Compound & Space group & Case & Theory & Remark & ΔE$_{f}$ [eV] \\
\hline
PdPt$_{2}$Fe$_{8}$Mn & Pm, #6 & neutral Fe$_\text{Pt}$ center (next to 11 Fe and 1 Mn), 24-site supercell, all Δμ = 0 relative to the elemental phases & GGA-PBEsol & not the ground state & 0.9 \\
LaTi2Ir2 & I4/mmm & neutral Ti vacancy, 25-atom cell, from the pure elements & r²SCAN & - & 3.0 \\
ZnLiCl$_{3}$ & - & neutral V$_\text{Li}$ center in a sheet, 40-site supercell, all Δμ = 0 relative to the elemental phases & r²SCAN+rVV10 & - & 5.3 \\
Zr2Ti2Se5Te3 & P1 & neutral Zr vacancy (next to 4 Se and 2 Te), 36-atom cell, from the pure elements & HSE06+D3(BJ) & doubtful: it includes the strain energy of another functional's geometry & 6.2 \\
LiBC2O4F2 & Cmcm & neutral O vacancy (site 1 of 2), 40-atom cell, from the pure elements & HSE06 & - & 4.8 \\
TiZr$_{2}$HfN$_{4}$ & P3m1, #156 & neutral V$_\text{N}$ center (next to 3 Hf and 3 Zr), 32-site supercell, all Δμ = 0 relative to the elemental phases & r²SCAN-L & doubtful: it includes the strain energy of another functional's geometry & 3.7 \\
PdHfSi & Pnma, #62 & neutral Al$_\text{i}$ center, 24-site supercell, all Δμ = 0 relative to the elemental phases & LDA & doubtful: it includes the strain energy of another functional's geometry & 4.2 \\
ZnPtSc & Cmcm, #63 & neutral V$_\text{Zn}$ center, 36-site supercell, all Δμ = 0 relative to the elemental phases & PET-OMAD-S (machine-learned potential) & - & 1.4 \\
In2Ga2P3As & R3m & neutral H interstitial, 48-atom cell, from the pure elements & BLYP & doubtful: it includes the strain energy of another functional's geometry & 1.6 \\
PtRhIr$_{2}$ & P4/mmm, #123 & neutral Rh$_\text{Ir}$ center, 32-site supercell, all Δμ = 0 relative to the elemental phases & BEEF-vdW & doubtful: it includes the strain energy of another functional's geometry & -0.2 \\
Ni$_{4}$HfMg & F$\bar{4}$3m, #216 & neutral Ni$_\text{Mg}$ center, 24-site supercell, all Δμ = 0 relative to the elemental phases & AM05 & doubtful: it includes the strain energy of another functional's geometry & 0.0 \\
Pd$_{12}$Hf$_{3}$Mg & P4/mmm, #123 & neutral Mg$_\text{Hf}$ center (site 2 of 2), 32-site supercell, all Δμ = 0 relative to the elemental phases & MACE-MPA-0 (machine-learned potential) & - & 1.5 \\
La2Zn4SnGe3 & P-4m2 & neutral La vacancy, 30-atom cell, from the pure elements & optPBE-vdW & doubtful: it includes the strain energy of another functional's geometry & 2.2 \\
ZrTaW14 & Cmmm & neutral W vacancy (site 6 of 6), 32-atom cell, from the pure elements & SevenNet-0 (machine-learned potential) & - & 2.5 \\
Pt$_{3}$ZrMg$_{2}$ & P$\bar{3}$m1, #164 & neutral V$_\text{Mg}$ center (site 1 of 3), 36-site supercell, all Δμ = 0 relative to the elemental phases & HSE06 & doubtful: it includes the strain energy of another functional's geometry & 3.0 \\
Y5AgCu2 & I4/mcm & neutral Y vacancy (12-fold site), 32-atom cell, from the pure elements & r²SCAN & - & 1.9 \\
AgRbSiF$_{6}$ & P312, #149 & neutral Si$_\text{i}$ center, 27-site supercell, all Δμ = 0 relative to the elemental phases & vdW-DF3-opt1 & doubtful: it includes the strain energy of another functional's geometry & 2.9 \\
Ga2Al2N3As & P1 & neutral Al vacancy (site 2 of 4), 32-atom cell, from the pure elements & HSE06 & doubtful: it includes the strain energy of another functional's geometry & 5.1 \\
Bi$_{2}$Sn$_{2}$Cu$_{3}$Au & P3m1, #156 & neutral Sn$_\text{Au}$ center, 32-site supercell, all Δμ = 0 relative to the elemental phases & r²SCAN+rVV10 & doubtful: it includes the strain energy of another functional's geometry & 0.9 \\
Zn$_{2}$Cd$_{5}$Te$_{7}$ & R3m, #160 & neutral Te$_\text{Cd}$ center (site 1 of 5), 42-site supercell, all Δμ = 0 relative to the elemental phases & PET-OMat-S+D3(BJ) (machine-learned potential) & - & 2.1 \\
Ir$_{2}$Lu$_{2}$O$_{7}$ & Fd$\bar{3}$m, #227 & neutral Lu$_\text{Ir}$ center, 44-site supercell, all Δμ = 0 relative to the elemental phases & HSE06 & doubtful: it includes the strain energy of another functional's geometry & -6.4 \\
KLuO2 & P63/mmc & neutral H interstitial, 32-atom cell, from the pure elements & SCAN+rVV10 & doubtful: it includes the strain energy of another functional's geometry & 3.1 \\
GaCr$_{2}$Se$_{4}$ & Fd$\bar{3}$m, #227 & neutral V$_\text{Ga}$ center, 28-site supercell, all Δμ = 0 relative to the elemental phases & MACE-MPA-0 (machine-learned potential) & - & 0.4 \\
Al$_{5}$MoTi$_{2}$ & P4/mmm, #123 & neutral Ti$_\text{Al}$ center (next to 8 Al and 4 Mo), 32-site supercell, all Δμ = 0 relative to the elemental phases & r²SCAN & - & -0.5 \\